MgAl2Te4 in I-4, metal: Mg by r2SCAN+rVV10 -> cathodic limit vs. Mg 0.57 V, Q_red (first step, Mg uptake) 273 mAh/g, oxidative decomposition voltage relative to magnesium metal 1.08 V, theoretical Mg capacity of the first oxidation plateau 91 mAh/g
Ce5Si3 in P63/mcm, No. 193 by r2SCAN -> total magnetic moment per atom 0.97 Bohr magnetons per atom
SrIn2P2 in P63/mmc by Pollmann-Büttner model on r2SCAN+rVV10, with the ions' screening -> direct exciton binding energy including phonon screening 0.0041 eV, direct-exciton radius r_exc including lattice polarization 109.6 angstrom
W2Mo3Si3(011) slab in Ibam, No. 72 by r2SCAN -> workfunction 4.56 eV